Compound & Space group & Theory & Result \\
\hline
Sn2TeBr2 & R-3m & HSE06+D3 & V/N 32.0 Å³ per atom \\
Ba2Cu2HfTe5 & C2/m & DFT-r2SCAN & density ρ 6.62 g/cc; decomposition energy (negative if stable) 45 meV/atom; cohesive energy (E_coh) 4.10 eV atom⁻¹ \\